DFT results

LAK ΔSCF on r2SCAN geometries gives an In atom (neighbours O at 2.08, 2.14, 2.21 and 2.30 Å; H at 1.73 Å; nearest metal Zn at 3.23 Å; 1.73 Å from the defect) at interstitial H (charge -1; as H on metal; nearest metals In at 1.7 Å, Ga at 1.9 Å, Ga at 2.9 Å, In at 3.4 Å and In at 3.5 Å) in amorphous form of InGaZnO4 (remark: not checked against measurements; a learned potential made the glass; usually not the lowest form at this charge; without the cell's charged background, about 0.2 eV higher per unit of positive charge) an In 3d core-level shift (CLS) from the mean In binding energy in the pristine film of 0.16 eV. LAK ΔSCF on r2SCAN geometries gives an In atom (neighbours O at 2.07, 2.10, 2.18, 2.20, 2.35 and 2.49 Å; nearest metal In at 2.94 Å; 3.03 Å from the defect) at interstitial H (charge +1; as a hydroxyl; nearest metals In at 2.6 Å, In at 2.6 Å, In at 2.9 Å, In at 3.0 Å and In at 3.2 Å) in amorphous In2O3 (remark: not checked against measurements; a learned potential made the glass; without the cell's charged background, about 0.2 eV higher per unit of positive charge) an In 3d core-level shift (CLS) from the mean In binding energy in the pristine film of 0.38 eV. LAK ΔSCF on r2SCAN geometries predicts that an In atom (neighbours O at 2.03, 2.06, 2.06 and 2.11 Å; nearest metal Zn at 3.15 Å; 2.37 Å from the defect) at an O vacancy (charge +2; the missing O was bonded to 3 In and 1 Ga; nearest metals In at 2.2 Å, In at 2.4 Å, Ga at 2.6 Å, In at 2.8 Å and In at 3.8 Å) in amorphous mixed oxide of indium, gallium and zinc in the atomic proportions 4:1:1 (remark: not checked against measurements; a learned potential made the glass; without the cell's charged background, about 0.2 eV higher per unit of positive charge) has an In 3d core-level shift (CLS) from the mean In binding energy in the pristine film of 0.80 eV.